DFT results

Calculations on Au/Cu(110) (single adatom, 3% biaxial compression) with transition-state theory on r²SCAN+rVV10 (remark: not checked against measurements; the prefactor is assumed, and may be tenfold off) yield a site-exchange rate per path with a top-layer atom, 25 °C of 1.2e+08 s⁻¹, a site-exchange rate per path with a top-layer atom, 100 °C of 8.1e+08 s⁻¹, a site-exchange rate per path with a top-layer atom, 250 °C of 7.1e+09 s⁻¹ and a site-exchange rate per path with a top-layer atom, 400 °C of 2.4e+10 s⁻¹.
With PBEsol, we obtain for a Sn monomer on Mg(0001) (remark: the same calculation in r2SCAN+rVV10 missed its lab check on metal adatoms) an energy of adsorption from the free atom (negative for stable adsorption) of -3.143 eV.
With r²SCAN+rVV10, we obtain for the band of the umbrella of CH3 bonded to N (one mode per cell) at the reacting site after the step NMe2* → NMe* + CH3* (earlier: NMe2 is adsorbed alone) on clean Ru(0001) surface (in-plane cell area of 1.0 nm²) (remark: such values missed their lab check in r2SCAN+rVV10; the product may have lower forms) a harmonic vibrational frequency of 1403 1/cm.
Calculations on GaAlAs2 (P-4m2) with C on 12.5% of the Ga sites (1.4×10²¹ cm⁻³) (ordered alloy, periodic array of neutral dopants, at the undoped r2SCAN lattice, site symmetry -42m) with r2SCAN (remark: not checked against measurements) yield a mean nearest-neighbour distance of carbon of 2.165 Å, a C off-center displacement of 0.00 Å and a mean nearest-neighbour distance at the substitution site in the pristine host of 2.460 Å.